Simulation summary

Task: estimate the HISS result for H_i near the a-SiO2/a-InGaZnO4 interface (d = 0.6 Å from interface 2 into a-SiO2, bonding: 1 O (q = +1), 1 In + 1 Zn (q = -1)) (remark: one site in one model; shallow levels aren't counted).
Answer: charge state stable throughout the band gap of amorphous InGaZnO4 1 e

Q: What does DFT (r2SCAN) give for P on Pb's site in tetragonal PbTiO3 (space group P4mm)?
A: The unpaired electron count at charge +3 is 0.0, the unpaired electron count at charge +1 is 0.0 and the unpaired electron count at charge 0 is 1.

Q: What does r2SCAN+rVV10 give for a C atom (bonded to 3 H and C) of intact adsorbed acetic acid on bare Ru(0001) (coverage 0.99 per nm²)?
A: The C–H bond length is 1.09 angstrom, the length of the C–C bond is 1.49 angstrom and the z − z(top heavy atom of the adsorbate-free surface) is 4.5 angstrom.

Q: What does hybrid DFT (HSE06) give for Ti on C's site in C (space group Fd-3m) (with the pure elements as reservoirs) (remark: a hybrid suits this metal reservoir poorly; not checked against measurements)?
A: The E_form (E_F at midgap) is 8.87 eV, the favoured charge state with the Fermi energy at the middle of the band gap is 0.00 e, the defect formation energy of the +1 charge state for E_F at the valence band edge is 8.86 eV, the defect formation energy of the 0 charge state for E_F at the valence band edge is 8.87 eV and the defect formation energy of the -1 charge state for E_F at the valence band edge is 12.99 eV.

Q: What does transition-state theory on optB88-vdW//r2SCAN+rVV10 give for the reaction RuO4 → RuO4* (in which the surface's Si-N bond parts) at a full inhibitor layer of butyltrihydroxysilane (bound by Si(nBu)(OH)3 + NH2* → SiC4H11O3* + NH3; 3.4 per nm²), less one molecule per cell, on amorphous Si3N4 with 4.3 NH2 and 4.3 NH per 100 Å² of surface (1.16 nm² slab cell, gas phase at 10 Pa) (remark: not checked against measurements; a structure isn't fully relaxed; from a constrained structure, not a true saddle; its edge-sharing tetrahedra may be unusually reactive; one patch of a glass that a learned potential made; other bonds change too; the reference layer relaxed to a lower form; the slab has a lower form; with estimated vibrations)?
A: The lg(k/s⁻¹) for the reaction starting from the adsorbed state, 250 °C is -32.0.

Q: What does HSE06 ΔSCF on r2SCAN geometries give for an O atom (of a hydroxyl; neighbours Zn at 2.03 Å (which has 4 O), In at 2.29 Å (5 O); H at 0.988 Å; 0.99 Å from the defect) at interstitial H (charge -1; as a hydroxyl; nearest metals In at 2.6 Å, Zn at 2.6 Å, In at 2.7 Å, Zn at 2.7 Å and In at 2.8 Å) in a-InGaZnO (In:Ga:Zn = 5:1:6) (remark: a learned potential made the glass; the structure isn't a minimum in HSE06; it may ionize in a larger cell; metals trap two of the electrons, and in HSE06 such forms are almost never as stable as charge +1; without the cell's charged background, about 0.2 eV higher per unit of positive charge)?
A: The O 1s binding energy relative to the average for oxygen in the defect-free film is 0.49 eV.

Q: What does r2SCAN+rVV10 give for ZB AlN containing 8.33% ytterbium (cation basis) (cell and ions relaxed to zero stress, single Al44Yb4N48 SQS cell)?
A: The mean atomic charge of Al from Bader analysis is 2.49 e, the mean atomic charge of Yb from Bader analysis is 1.89 e and the mean atomic charge of N from Bader analysis is -2.44 e.

Q: What does transition-state theory on HSE06-D3(BJ)//r2SCAN+rVV10 give for the reaction [C5H7O2]* + Mo(C6H6)2 → [C5H7O2]Mo(C6H6)* + C6H6 at a full inhibitor layer of acetylacetone (enol) (bound by Hacac + OH* → C5H7O2* + H2O; 3.6 per nm²) on a-Al2O3 slab with 7.2 surface OH per nm² (1.11 nm² slab cell, gas phase at 10 Pa) (remark: not checked against measurements; a structure isn't fully relaxed; from a constrained structure, not a true saddle; one patch of a glass that a learned potential made; the slab has a lower form; the top may be a constrained point on the way into the layer; the true top may be higher; with estimated vibrations)?
A: The log10 of the reaction probability per surface collision at 250 °C is -18.0.

Task: estimate the ωB97M-V/SMD//B3LYP-D4 result for the third transition state in the aqueous cleavage of the Si-O bond of Si(OH)2F-OSiH3 (a cluster model of SiO2) by HF with H3PO4 (3 further explicit waters, etchant at 1 mol/L, its parts already together, associative path; at this point: Si-O breaks).
Answer: WBI(Si–O_leaving) 0.12, intrinsic atomic orbital (IAO) charge on the Si center 2.04 e and intrinsic atomic orbital (IAO) charge of the departing oxygen -0.89 e

Task: estimate the DFT (r2SCAN) result for cleavage along the (100) plane of monoclinic gallium oxide (Ga2O3) (space group No. 12) (β-Ga2O3 type, a > c > b, monoclinic angle 104°, cut across a 1.83 Å interlayer spacing, O termination on both faces).
Answer: decohesion stress at 0.15 Å opening without atomic relaxation 12.4 GPa, decohesion stress at 0.3 Å opening without atomic relaxation 15.9 GPa, decohesion stress at 0.38 Å opening without atomic relaxation 16.2 GPa, decohesion stress at 0.45 Å opening without atomic relaxation 16.0 GPa, decohesion stress at 0.6 Å opening without atomic relaxation 14.0 GPa and decohesion stress at 0.8 Å opening without atomic relaxation 10.6 GPa

Q: What does DFT (r2SCAN) give for an O atom (bonded to 2 In and 1 Ga; 2.40 Å from the defect) at an O vacancy holding one H (charge -1; as H on metal; the missing O was bonded to 1 In, 2 Ga and 1 Zn; nearest metals Ga at 1.8 Å, In at 2.0 Å, In at 2.2 Å, Zn at 2.5 Å and In at 3.2 Å) in a-InGaZnO (In:Ga:Zn = 1:2:1) (remark: not checked against measurements; a learned potential made the glass; the structure isn't a minimum in HSE06; metals trap two of the electrons, and in HSE06 such forms are almost never as stable as charge +1; without the cell's charged background, about 0.2 eV higher per unit of positive charge; with the core hole its sign may differ)?
A: The O 1s binding energy shift without final-state effects, relative to the O average in the defect-free film is -0.65 eV and the initial-state O 1s core-level binding energy shift relative to the same atom in the defect-free structure is -0.27 eV.

Task: estimate the r2SCAN ΔSCF on r2SCAN+rVV10 geometries result for a Cl atom (bonded to Si) of intact adsorbed Si2Cl6 on bare TiN(100) (coverage 0.86 per nm²) (remark: not checked against measurements; partly dissociated, with a bond stretched by over 18%).
Answer: initial-state contribution to the Cl 2p3/2 core-level shift relative to Cl bonded to Si in gas-phase Si2Cl6, with the work function of the adsorbate-free surface added -2.36 eV

Task: estimate the HSE06-D3(BJ)//r2SCAN+rVV10 result for the reaction [C4H9O3P]H* + Hf(NMe2)4 → [C4H9O3P]Hf(NMe2)3* + HNMe2 (Hf(NMe2)4 = tetrakis(dimethylamido)hafnium) at a full inhibitor layer of butylphosphonic acid (bound by BuPO3H2 + OH* → PC4H10O3* + H2O; 3.4 per nm²) on a-SiO2 slab with 4.1 surface OH per nm² (surface cell area 1.45 nm²) (remark: not checked against measurements; one patch of a glass that a learned potential made; the slab has a lower form; the top may be a constrained point on the way into the layer).
Answer: transition-state energy referenced to the reactants at infinite separation -0.44 eV

Q: What does HISS give for W on Ga's site near the interface of amorphous Al2O3 on amorphous InGaZnO4 (2.4 Å into the amorphous InGaZnO4 from interface 1) (remark: one site in one model; the glass itself may hold the carrier; the same calculation in HSE06 missed its lab check)?
A: The defect level (+3/+2) above E_V of a-InGaZnO4 is 3.12 eV.

Task: estimate the PBEsol + Boltzmann transport with a constant mean free path result for La2AuP2O (space group C2/m) (r2SCAN structure, axes b < c < a) (remark: the same calculation in r2SCAN missed its lab check; its Fermi surface is small, so slight doping could change this greatly; it has a gap, or nearly one, in some functional, so may be no metal; so anisotropic that a polycrystal's value can lie far from the mean).
Answer: single-band carrier concentration at 295 K from the absolute value of the mean R_H 0.0589 ×10²² cm⁻³ and μ_H(295 K) per nm of mean free path 6.74 cm² V⁻¹ s⁻¹

Task: estimate the RPBE + transition-state theory with r2SCAN vibrations result for interstitial Ta in Ta2Si (space group I4/mcm) (remark: the same calculation in r2SCAN missed its lab check on diffusion in compounds; its lowest form is Ta on Si's site plus Si interstitial).
Answer: base-10 logarithm of the point-defect diffusivity (cm²/s) at 300 °C for migration within the basal plane -15.5

Task: estimate the ωB97M-V//ωB97X-D3(BJ) result for gaseous Si(NH3) (name: amminesilicon).
Answer: contribution of silicon 3p atomic orbitals to the molecular orbital holding the excess electron in the dissociated anion 99 % and √⟨r²⟩ for the orbital holding the added electron in the fragmented anion 2.0 angstrom

Q: What does CCSD(T)//ωB97X-D3(BJ) give for the gas-phase dissociative ionization e⁻ + CoMe(CO)2 → Co(CO)2⁺ + CH3 + 2 e⁻ (remark: not checked against measurements)?
A: The thermochemical onset at 0 K is 8.90 eV.

Task: estimate the r2SCAN-D4//ωB97X-D3(BJ) result for the gas-phase dissociative electron attachment e⁻ + GeHEt3 → GeHEt2 + C2H5⁻ (remark: not checked against measurements).
Answer: thermochemical onset at 0 K 3.37 eV

Task: estimate the rev-vdW-DF2 on r2SCAN+rVV10 geometries result for the reaction Si-N + H2S → Si-SH + H-N of one molecule with one Si-N bond in a-SiN:H with 20 at.% H (Si44N62H26 model) (at one 1.79 Å bond picked for a low transition state, for a low product and as typical, with the attacked Si bonded to 1 H and 3 N, and the leaving N to 1 H and 2 Si at angles of 109° and 136° to the bond) (remark: not checked against measurements; the glass is a bond-switching model; includes a lasting rearrangement of the glass).
Answer: pre-reactive complex energy relative to the separated reactants (free molecule and empty glass) 0.04 eV

Q: What does DFT (PBEsol) give for titanium atom replacing aluminum at the Σ3 [1-10](111) symmetric tilt grain boundary in RuAl of CsCl type (one solute per 0.62 nm² of boundary area) (remark: not checked against measurements; the fracture surfaces are metastable)?
A: The ΔW_sep per solute atom (Rice-Wang), solute at the most stable site of either fracture surface, negative for embrittlement is -0.36 eV.

Q: What does DFT (r2SCAN) give for an In atom (bonded to 6 O; 3.92 Å from the defect) at an O vacancy holding one H (charge +1; as H on metal; the missing O was bonded to 1 In and 2 Ga; nearest metals Ga at 2.1 Å, In at 2.3 Å, Ga at 2.7 Å, Ga at 3.3 Å and In at 3.5 Å) in amorphous In-Ga mixed oxide with a molar In-to-Ga ratio of 3:1 (remark: such values missed their lab check, which had only other elements; a learned potential made the glass)?
A: The ¹¹⁵In quadrupole coupling C_Q (eQV_zz/h) is -185 MHz and the quadrupolar asymmetry is 0.80.

Q: What does LAK on r2SCAN geometries give for an In atom (neighbours O at 2.08, 2.11, 2.12, 2.19 and 2.19 Å; nearest metal Ga at 2.97 Å; 2.96 Å from the defect) at an O vacancy (charge +1; the missing O was bonded to 1 In and 2 Ga; nearest metals Ga at 1.8 Å, In at 1.9 Å, Ga at 2.9 Å, In at 3.0 Å and Zn at 3.3 Å) in amorphous In-Ga-Zn oxide (In:Ga:Zn = 4:2:3) (remark: not checked against measurements; a learned potential made the glass; the isotropic part lacks core polarization; this form is never the stable one in HSE06)?
A: The ¹¹⁵In Fermi contact hyperfine coupling is -51.0 MHz, the smallest-magnitude eigenvalue of the In-115 hyperfine matrix is -50.0 MHz, the ¹¹⁵In hyperfine coupling tensor principal component (intermediate in magnitude) is -50.3 MHz and the ¹¹⁵In hyperfine interaction along the principal axis of strongest coupling is -52.7 MHz.

Task: estimate the B2GP-PLYP-D3(BJ)//ωB97X-D3(BJ) result for gaseous MoCp(CO)(NO) (name: carbonyl(cyclopentadienyl)(nitrosyl)molybdenum) (remark: not checked against measurements; the double hybrid and the other functionals disagree; spin-contaminated).
Answer: vertical ionization energy 8.08 eV and adiabatic IE 7.91 eV